{"formula": "Si-I", "case": "point defect Au_Si, charge +1, spin 1, about Cs symmetry, nucleus: Si with 3 Si at 2.34 to 2.35 Å and 1 Au at 2.44 Å, 2.44 Å from the atom with the most spin", "xc": "PBEsol on HSE06 geometries", "remark": "the ground state is unsure", "integrated spin magnetization in the atom's Voronoi volume [electrons]": 0.217}
{"formula": "4H-SiC", "case": "point defect Co_i, 4H polytype, charge +1, spin 1, about C3v symmetry, nucleus: Si with 4 C at 1.88 to 1.90 Å, 3.78 Å from the atom with the most spin, mean of 3 alike", "xc": "r2SCAN on HSE06 geometries", "integrated spin magnetization in the atom's Voronoi volume [electrons]": 0.010}